First-principles data

Q: What does DFT-HSE06 give for Ga6SbAs5 (Cm)?
A: The calculated band gap Eg is 0.71 eV.